{"formula": "unsupported 6-cation-layer (001) slab cleaved from ferroelectric o-HfO2 (Pca21)", "case": "P_s along c, 1 × (F⁻ adsorbed on the + face, F replacing O on the − face) per cell of area 26 Å²", "xc": "r²SCAN+rVV10", "remark": "not checked against measurements", "effective coordination number in cation layer 1 (counted from the polarization's positive face)": 5.5, "effective coordination number in cation layer 2 (counted from the polarization's positive face)": 6.9, "effective coordination number in cation layer 3 (counted from the polarization's positive face)": 6.8, "effective coordination number in cation layer 4 (counted from the polarization's positive face)": 6.8, "effective coordination number in cation layer 5 (counted from the polarization's positive face)": 6.7, "effective coordination number in cation layer 6 (counted from the polarization's positive face)": 5.8}
{"formula": "a free-standing (011) film of 8 cation layers cut from monoclinic (P21/c) ZrO2", "case": "at +1.5% biaxial strain, bare", "xc": "r²SCAN+rVV10", "remark": "not checked against measurements", "effective coordination number in cation layer 1 (counted from the surface, mean of both faces)": 5.1, "effective coordination number in cation layer 2 (counted from the surface, mean of both faces)": 6.4, "effective coordination number in cation layer 3 (counted from the surface, mean of both faces)": 6.7, "effective coordination number in cation layer 4 (counted from the surface, mean of both faces)": 6.7}
{"formula": "freestanding (111)-oriented monoclinic Hf0.5Zr0.5O2 (P21/c) thin film with a thickness of 6 cation layers", "case": "plane-by-plane Hf/Zr ordering, uncovered surfaces", "xc": "r²SCAN+rVV10", "remark": "not checked against measurements", "effective coordination number in cation layer 1 (counted from the surface, mean of both faces)": 5.55, "effective coordination number in cation layer 2 (counted from the surface, mean of both faces)": 6.7, "effective coordination number in cation layer 3 (counted from the surface, mean of both faces)": 6.7}